Calculated properties

Zr₂AgIn in I4/mmm, Pb(In) center, 1/8 substitution
functional: r²SCAN+rVV10
substitution energy: 0.10 eV

CsNO₂ in P3₁21, Rb(Cs) center, 1/9 substitution
functional: r2SCAN
substitution energy: 0.11 eV

D022 TiAl₃, Co(Al) center (site 1 of 2), 1/27 substitution
functional: SevenNet-0 (machine-learned potential)
substitution energy: 0.24 eV

Cs2ThCl6 in Fm-3m, Rb substituting for Cs, 1 in 8
functional: r²SCAN+D3(BJ)-ATM
substitution energy: 0.29 eV

ordered Si₀.₅Sn₀.₅ in I-4, Pb(Si) center (next to 4 Si), 1/15 substitution
functional: HSE06
remark: doubtful: it includes the strain energy of another functional's geometry
substitution energy: 0.78 eV

Hf₂Ni₁₂P₇ in P-6, W(Hf) center (18-fold site), 1/4 substitution
functional: r2SCAN
substitution energy: 3.49 eV

Ga₄Al₂N₅P in R3, O(N) center (site 3 of 3), 1/10 substitution
functional: PBEsol
substitution energy: -0.83 eV

MAX-phase Ti₂GaN, Zr(Ti) center, 1/16 substitution
functional: PET-OMat-S (machine-learned potential)
substitution energy: 0.37 eV

Sc₂Rh₃Sn₂ in R3m, Bi(Sn) center (11-fold site), 1/8 substitution
functional: WC
remark: doubtful: it includes the strain energy of another functional's geometry
substitution energy: 0.41 eV

Hf₂Cu₂Ga in P4/mbm, Sn(Ga) center, 1/6 substitution
functional: PBEsol
substitution energy: -0.15 eV

Hg₅Zn₂Te₇ in F222, In(Hg) center (site 1 of 3), 1/10 substitution
functional: MS2
remark: doubtful: it includes the strain energy of another functional's geometry
substitution energy: 0.27 eV

Ca3Pt2Ga4 in C2/m, Co substituting for Pt, 1 in 6
functional: MACE-MPA-0 (machine-learned potential)
substitution energy: 1.82 eV

Ti3NiS6 in P-31c, Co substituting for Ni, 1 in 4
functional: r²SCAN+rVV10
substitution energy: 0.20 eV

In2Al2P3As in Fmm2, Sn substituting for As, 1 in 4
functional: PBEsol
substitution energy: 2.00 eV

MgSc3Ir2 in P4/mmm, Cd substituting for Mg, 1 in 4
functional: MACE-MPA-0 (machine-learned potential)
remark: doubtful: it relaxed to a cell whose proportions differ from the given one's by over 8%
substitution energy: -0.48 eV

ZrPtIn₅ in P4/mmm, Ag(In) center (11-fold site), 1/20 substitution
functional: PBEsol
substitution energy: -0.32 eV

W₂Ti₃V₃Si₈ in Pmm2, Mo(W) center (next to 6 Si, 2 Ti and 4 W), 1/4 substitution
functional: r2SCAN
substitution energy: -0.38 eV

Ta8Ag in I4/mmm, Cd substituting for Ag, 1 in 5
functional: HSE06
substitution energy: -0.08 eV

Tl2Sn2S3 in C2/c, Ga substituting for Sn, 1 in 8
functional: PET-OMat-S (machine-learned potential)
substitution energy: 0.38 eV

KAuCdSe₂ in P-1, Ba(K) center, 1/6 substitution
functional: PBEsol+D3(BJ)
remark: doubtful: it includes the strain energy of another functional's geometry
substitution energy: -0.86 eV

MgLa₂Co₂ in P4/mbm, Al(Co) center, 1/12 substitution
functional: HSE06
remark: doubtful: the cell isn't fully relaxed
substitution energy: -11.09 eV

ScZr2P in Cmcm, Sb substituting for P, 1 in 6
functional: r2SCAN
substitution energy: 1.71 eV

kesterite-type Cu₂ZnSnS₄, Sc(Sn) center, 1/4 substitution
functional: r²SCAN+rVV10
substitution energy: -3.10 eV

V₅Sb₄ in I4/m, Mo(V) center (12-fold site), 1/15 substitution
functional: HSE06
remark: doubtful: it includes the strain energy of another functional's geometry
substitution energy: 0.17 eV

hcp Au, Cu(Au) center, 1/36 substitution
functional: OFR2
remark: doubtful: it includes the strain energy of another functional's geometry
substitution energy: 0.01 eV

HfSn₂PtSe₈, Sb(Sn) center (site 2 of 2) in a sheet, 1/6 substitution
functional: BEEF-vdW
remark: doubtful: it includes the strain energy of another functional's geometry
substitution energy: 0.67 eV

Rb₄PbBr₆ in R-3c, In(Pb) center, 1/4 substitution
functional: PBEsol
substitution energy: 0.84 eV

In₂Al₅As₇ in Cm, Sn(Al) center (site 2 of 5), 1/15 substitution
functional: PET-OMAD-S (machine-learned potential)
substitution energy: 0.87 eV

NbW₃Se₅Te₃ in P3m1, Br(Se) center (site 3 of 5), 1/15 substitution
functional: r²SCAN+rVV10
substitution energy: 1.38 eV

chalcopyrite-type CuPN₂, Nb(Cu) center, 1/10 substitution
functional: r²SCAN+rVV10
substitution energy: 3.03 eV

B1 PbTe, Ru(Pb) center, 1/16 substitution
functional: AM05
remark: doubtful
substitution energy: 3.04 eV

SrPt₄As₆ in C2/c, S(As) center (site 1 of 3), 1/24 substitution
functional: r²SCAN+SOC
remark: doubtful: it includes the strain energy of another functional's geometry
substitution energy: 0.60 eV